Formula & Case & Theory & Remark & Result \\
\hline
hydroxyl-terminated α-Al$_2$O$_3$(0001) at a bridging OH coverage of 15.3 nm⁻² & Hf atom (in C12H27HfO3; bonded to 3 O, and to 3 O of the surface) of the adsorbed product of the step O-H* + Hf(OtBu)4 → O-Hf(OtBu)3* + tBuOH, coverage 0.73 per nm² & PBEsol ΔSCF on r2SCAN+rVV10 geometries & not checked against measurements; the product may have lower forms; less sure for a transition metal in a compound & core-level Hf 4f7/2 binding-energy shift (relative to Hf bonded to 4 O in gaseous Hf(OtBu)4) -1.19 eV \\
the gas-phase dissociative ionization e⁻ + TeI → Te + I⁺ + 2 e⁻ & - & CCSD(T)//ωB97X-D3(BJ) & not checked against measurements & minimum energy thermochemically required for the reaction at 0 K 11.95 eV \\